HSE06 on r²SCAN geometries predicts that an H atom (of a hydroxyl; nearest O at 0.969 and 2.36 Å; its O has In at 2.19 Å (which has 5 O), In at 2.48 Å (6 O), In at 2.56 Å (6 O)) at interstitial H (charge +1; as a hydroxyl; nearest metals Zn at 2.3 Å, Zn at 2.5 Å, In at 2.6 Å, Zn at 2.9 Å and In at 2.9 Å) in amorphous In-Zn-O with In:Zn = 1:1 (remark: such values missed their lab check, which had only other elements; a learned potential made the glass) has a nuclear quadrupole coupling constant C_Q of ²H of 0.297 MHz and a quadrupolar asymmetry of 0.04.
LC-ωPBE-D3(BJ)/SMD//B3LYP-D4 with no outer waters gives [Bi(H2O)8]^3+ + HPO4^2- = [Bi(H2PO4)(OH)(H2O)4]^+ + 3 H2O (aqueous) (ligand, in any protonation state: phosphate) (remark: the same calculation in ωB97M-V/SMD missed its lab check; the method's mean absolute error on like measurements is 8.8 log units) a common logarithm of the equilibrium binding constant at 25 °C of 23.4.